DFT results

[r²SCAN+D3(BJ)-ATM] C8H6F3NO [P-1, triclinic], at p = 1.5 GPa: calculated band gap = 3.6 eV